Computed values

Task: estimate the r²SCAN+D3(BJ) result for the neutral Se vacancy (site 3 of 3) in HfTaSe3Te (space group P3m1, no. 156) (simulation box of 24 atoms).
Answer: near-Fermi-level density of states (DOS, window half-width ≈ 0.4 eV) 0.371 states/eV per atom

Task: estimate the r²SCAN+SOC result for ordered MoAs0.75P0.25 (space group Pm, no. 6) (remark: doubtful: the average over energy may be far from the value at the Fermi level itself, and can even change the other way).
Answer: near-Fermi-level density of states (DOS, window half-width ≈ 0.4 eV) 0.592 states/eV per atom